Relaxed structures from a DFT study of dicobalt hexacarbonyl tert-butylacetylene adsorbed on a free monolayer of h-BN

They can include metastable forms and reference structures, such as a clean host or a free molecule. Learned potentials proposed many of the starting structures, and made any amorphous part.

A slab (B25C12Co2H10N25O6), relaxed in r2SCAN+rVV10 with the first atom held:
80
Lattice="12.5026 0 0 -6.2513 10.8276 0 0 0 24" pbc="T T F"
B 0 1.444 5.028
N 3.751 0.723 4.946
N 6.252 0.724 4.917
B 5 1.446 4.949
B 0.001 5.773 4.943
N -2.501 7.219 4.938
N 0 7.219 4.887
N 2.501 7.219 4.932
B -1.252 7.94 4.883
B 1.254 7.94 4.883
N -1.25 9.385 4.869
N 1.251 9.385 4.868
B -2.502 10.109 4.928
B 0.001 10.111 4.869
B 2.503 10.108 4.924
N 1.251 0.723 5.017
N 8.752 0.723 4.955
N 11.252 0.723 5.016
B 2.5 1.445 4.996
B 7.503 1.446 4.952
B 10.002 1.444 5.001
N 0 2.888 5.022
N 2.501 2.888 5.006
N 5.001 2.888 4.987
N 7.502 2.888 4.981
N 10.002 2.888 5.011
B -1.25 3.609 5.007
B 1.251 3.61 5.005
B 3.75 3.61 4.998
B 6.252 3.61 4.993
B 8.752 3.609 5.002
N -1.25 5.054 4.974
N 1.25 5.054 4.969
N 3.751 5.054 4.991
N 6.252 5.054 5.009
N 8.752 5.054 5.002
B -2.501 5.774 4.971
B 2.501 5.775 4.966
B 5.001 5.776 5
B 7.502 5.776 5.005
N 5.001 7.22 4.997
N 7.502 7.22 5.003
B -3.752 7.942 4.97
B 3.752 7.942 4.959
B 6.251 7.942 5.007
N -3.75 9.385 4.971
N 3.751 9.385 4.952
N 6.251 9.385 5.013
B -5.001 10.108 5.006
B 5.001 10.107 5
H -0.066 8.759 6.926
H -1.201 6.099 7.77
H -2.918 8.02 7.944
C -0.001 8.818 7.994
O 7.673 1.572 8.171
O 2.28 5.904 8.188
O 3.666 10.026 8.211
O 3.494 0.467 8.252
C 7.028 0.737 8.612
C 1.93 6.902 8.624
C 2.794 9.416 8.628
C 4.472 0.044 8.668
C -1.278 5.983 8.854
C -2.947 7.834 9.02
H -2.078 5.271 9.068
C -0.537 8.312 9.113
H -0.342 5.562 9.225
H -3.714 7.082 9.218
Co 1.424 8.457 9.248
Co -0.25 10.258 9.258
C -1.589 7.328 9.53
H -3.238 8.756 9.525
C -1.637 7.152 11.046
C 1.677 8.264 11.004
C -0.392 10.516 11.018
H -2.425 6.447 11.318
H -0.69 6.764 11.424
H -1.842 8.101 11.544
O 1.827 8.139 12.129
O -0.484 10.667 12.146

A slab (B25C12Co2H10N25O6), relaxed in r2SCAN+rVV10 with the first atom held:
80
Lattice="12.5026 0 0 -6.2513 10.8276 0 0 0 24" pbc="T T F"
B 0 1.444 5.028
N 1.252 0.721 4.959
N 3.753 0.722 5.015
B 2.503 1.447 4.983
N 2.503 2.888 5.034
N -3.749 9.383 5.027
N 6.253 9.383 5.047
B -5.002 10.103 4.993
B -2.497 10.105 5.037
N 6.253 0.721 5.108
N 8.754 0.721 5.133
N 11.255 0.721 5.067
B 5.005 1.445 5.065
B 7.505 1.444 5.129
B 10.005 1.444 5.116
N 0.002 2.886 5.064
N 5.004 2.887 5.074
N 7.504 2.887 5.131
N 10.005 2.886 5.128
B -1.248 3.608 5.115
B 1.251 3.609 5.07
B 3.755 3.61 5.074
B 6.254 3.609 5.114
B 8.755 3.608 5.137
N -1.248 5.052 5.133
N 1.252 5.051 5.119
N 3.753 5.052 5.107
N 6.254 5.052 5.119
N 8.754 5.052 5.133
B -2.498 5.773 5.133
B 0.002 5.773 5.136
B 2.503 5.774 5.124
B 5.004 5.774 5.118
B 7.504 5.774 5.117
N -2.499 7.218 5.116
N 0.002 7.218 5.144
N 2.503 7.218 5.142
N 5.004 7.218 5.115
N 7.504 7.217 5.082
B -3.75 7.937 5.076
B -1.248 7.939 5.12
B 1.253 7.939 5.145
B 3.754 7.939 5.128
B 6.254 7.938 5.083
N -1.249 9.384 5.095
N 1.252 9.384 5.143
N 3.753 9.383 5.122
B 0.003 10.106 5.117
B 2.503 10.106 5.137
B 5.002 10.106 5.077
H 2.114 0.272 7.058
H 5.052 0.182 7.941
H -2.424 8.734 7.95
C 2.062 0.313 8.128
O 4.072 3.42 8.301
O 6.834 7.755 8.331
O 10.703 0.517 8.395
O -0.244 3.419 8.374
C 11.714 0.171 8.802
C 0.606 2.773 8.784
C 3.252 2.761 8.75
C 6.935 8.804 8.776
C 5.172 0.075 9.022
C -2.258 8.699 9.03
H -1.296 8.214 9.214
H -0.141 10.376 9.213
C -3.524 10.793 9.238
Co 1.954 1.775 9.388
Co -5.458 10.434 9.402
H 5.248 1.07 9.463
H -3.038 8.084 9.482
C -2.248 10.113 9.632
C 2.075 2.065 11.145
C -2.086 10.032 11.148
C -5.624 10.188 11.162
H -1.149 9.531 11.399
H 4.185 0.201 11.592
H -2.904 9.47 11.6
O 2.158 2.237 12.271
O -5.718 10.032 12.29
